Simulation summary

compound & case & method & remark & initial-state component of the Mo 3d5/2 chemical shift with respect to molybdenum bonded to 2 oxygen and 2 chlorine atoms in gaseous MoO2Cl2 [eV] \\
\hline
In2O3(111) (bixbyite, clean surface) & Mo atom (bonded to 2 O and 2 Cl, and to O of the surface) of intact adsorbed MoO2Cl2, areal coverage of 0.56 per square nanometer & r2SCAN ΔSCF on r2SCAN+rVV10 geometries & not checked against measurements; at best metastable, as a reacted form is lower; less sure for a transition metal in a compound & 0.08 \\